DFT results

* clean Mo(110), ordered monolayer of the phosphonic acid C11H26NO3P (R-PO(OH)2 → RPO3H* + ½ H2, R = 11-aminoundecyl), Γ = 3.58 molecules nm⁻², 1/cell: BEEF-vdW on rev-vdW-DF2 geometries (remark: this kind of calculation missed its lab check; such changes were mostly too negative) change in work function after coating (Δφ) -1.76 eV
* AlCl3 adsorbed on Rh(100): rev-vdW-DF2 (remark: this method missed its lab check) surface binding energy of the adsorbate, Eb (negative if bound) -2.42 eV, E_form (ref. Al(s), HCl(g), H2(g)) -5.42 eV
* amorphous-phase ZnSnO3, one Ne atom, min.-energy site, 1 cell, d(center–nearest atom) = 2.29 Å in pristine glass, min. contact d(Ne···O) = 2.41 Å: PBE0-D3(BJ) on r²SCAN+rVV10 geometries (remark: not checked against measurements; a learned potential made the glass) binding energy of the dissolved species in the host (free gas as zero, negative if bound) 0.65 eV
* bromine-terminated silicon (100) in the 2×1 reconstruction (one Br at each end of every dimer), one impact of a neutral 15 eV Ar atom, incident along the normal, aimed at a point 0.1 Å from the middle of the widest gap between the top atoms, on a line that passes 1.90 Å from Si 1.2 Å below the top and 0.15 Å from Si 2.5 Å below the top, slab at 0 K, depth below the host's uppermost atom (above it counts as negative): r²SCAN molecular dynamics (remark: one trajectory, not a mean) projectile–nearest-atom separation at 163.8 fs 3.17 Å, projectile–nearest-atom separation at 370.8 fs 3.01 Å, projectile–nearest-atom separation at 577.5 fs 3.64 Å
* uncovered InP (110) crystal face, etch step *PH + HCl(g) → Cl (on 1 In) + *PH-H (HCl splitting its H-Cl bond; once the site has reacted with 1 HCl), supercell cross-section 1.47 nm²: r²SCAN+rVV10 (remark: its k-points omit Γ, so the gap may be too wide) slab HOMO energy vs. vacuum before the reaction step -5.94 eV, LUMO level of the slab before the etch step (E_vac = 0) -4.05 eV
* Ga2O3 with an amorphous structure, O atom (bonded to 3 Ga; 2.54 Å from the defect) at an O vacancy (charge +2; the missing O was bonded to 3 Ga; nearest metals Ga at 1.4 Å, Ga at 2.0 Å, Ga at 2.3 Å, Ga at 2.7 Å and Ga at 3.3 Å): DFT (r2SCAN) (remark: not checked against measurements; a learned potential made the glass; without the cell's charged background, about 0.2 eV higher per unit of positive charge; with the core hole its sign may differ) O 1s XPS binding energy shift (initial-state approximation) referenced to the mean of all O sites in the defect-free film -0.25 eV, O 1s binding energy shift in the initial-state approximation, relative to the same atom without the defect -0.09 eV
* reaction Al(MeCp)I2* → AlI2* + (MeCp)* on Al-terminated D023-ZrAl3(110): rev-vdW-DF2 (remark: this method puts whole depositions too far uphill) ΔrE for separately adsorbed species -0.10 eV
* Zr transport along the coincidence interface of Rh(111) with SiO2(0001) (α-quartz, O-terminated), periodic interface cell with 13:4 surface cells, 13.9° between the lattices, SiO2 strain -1.5% × -1.5%: DFT (r2SCAN) (remark: this method missed its lab check; an idealized interface) substitutional Zr energy relative to the most stable Zr site there 0.00 eV
* SiH3Cl* dissociation to SiH2Cl* + H* on the (110) face of Si-terminated Mo3Si carrying 3.0 CO per nm², cell cross-section 1.35 nm^2: r²SCAN+rVV10//rev-vdW-DF2 (remark: the same calculation in rev-vdW-DF2 missed its lab check on clean surfaces' barriers) transition-state energy relative to the adsorbed reactant 0.22 eV, reverse activation barrier from the separately adsorbed products 0.00 eV, apparent activation energy relative to the gas-phase reactant -1.42 eV, ETS(covered) − ETS(clean), both relative to the gas phase 0.06 eV
* wurtzite GaN [P63mc], S on N's site next to interstitial H, net spin 1 μB at charge +1 and 0 μB at charge 0, in a metastable form at charge +1: DFT (r2SCAN) (remark: one charge is never the lowest (negative U); the pair isn't bound at some charges; such barriers missed their lab check, and real ones can be far lower) classical barrier for electron capture at charge state +1 (configuration-coordinate diagram) 0.10 eV, Marcus barrier for electron capture in charge state +1 0.20 eV, activation barrier for capture of a hole at charge 0, Marcus model 0.00 eV
* rock salt GaN with P on 2.08% of the anion sites, stress-free, Ga48PN47 cell: DFT (r2SCAN) (remark: the same calculation in HSE06 missed its lab check) calculated band gap Eg (counting any defect levels) 0.67 eV
* regular O atom (as a self-trapping site) near the interface of amorphous HfO2 on amorphous SiO2, 4.6 Å into the amorphous HfO2 from interface 2, at a site bonded to 2 Hf, Fermi level at the VBM of amorphous HfO2: hybrid DFT (HSE06) (remark: one site in one model; the defect moves or rebonds away from this site; not converged with the cell's size; not checked against measurements) energy to form charge state +3 from the neutral as-built site -2.67 eV, energy to form charge state +2 from the neutral as-built site -1.75 eV
* P-substituted In2O3 (Ia-3, 6.25% of the In sublattice, dopant concentration 1.9×10²¹ cm⁻³), periodic supercell, dopant charge state q = 0, site next to 6 O, undoped r2SCAN cell parameters, site point group 2, SOC not included: DFT (r2SCAN) (remark: not checked against measurements; the host is distorted throughout the cell; the Fermi level is uncertain) EF − E_CBM 2.215 eV
* SiO2(101) surface (α-cristobalite) bearing 4.9 OH/nm² as single silanols, reaction O-W(NtBu)2(NMe2)* + O3 → O-W(NtBu)2(NMeCH2-OOOH)* (oxidant's insertion; following O-H* + W(NtBu)2(NMe2)2 → O-W(NtBu)2(NMe2)* + HNMe2; the grafted W is bonded to one O of the surface), periodic surface cell, 1.63 nm²: HSE06-D3(BJ)//r²SCAN+rVV10 (remark: not checked against measurements; a higher saddle may lie on the way; a lower path may exist; one determinant describes ozone poorly) transition-state energy relative to the separated reactants 0.01 eV, reverse activation barrier Ea(rev) 2.08 eV
* CdTe (cadmium telluride) [F-43m], Te vacancy at the Cd-core 30° Shockley partial, Burgers vector 1/6⟨112⟩, line along ⟨110⟩, glide plane (111), core structure: glide set, unreconstructed, one defect per 18.5 Å of line: HSE06 on r²SCAN geometries (remark: not checked against measurements) most stable charge state at the dislocation core with the Fermi level at mid-gap 0.00 e, thermodynamically stable defect charge state in bulk, midgap Fermi level 2 e, charge transition level ε(+2/0) at the dislocation core, relative to the bulk VBM 0.60 eV, charge transition level ε(0/-2) at the dislocation core, relative to the bulk VBM 1.31 eV, +2/0 charge-state transition energy in the bulk crystal, away from the dislocation, referenced to the bulk valence band edge 1.12 eV
* Ga7AlAs8 [F-43m], In on Ga's site, an ordered alloy, on the 24g site with 4 As neighbours at a mean 2.46 Å, with the pure elements as reservoirs: hybrid DFT (HSE06) (remark: not checked against measurements) formation energy with the Fermi level at midgap 0.40 eV, ground-state defect charge for EF − EV = Eg/2 0.00 e, formation energy at the VBM for charge state 0 0.40 eV